the tool for HSE06 with many-body dispersion predicts that hexagonal AsF<sub>5</sub> (space group P6<sub>3</sub>/mmc) (scheme: MBD, parts: molecules) has a HSE06 lattice energy without dispersion correction of 2.8 kJ/mol.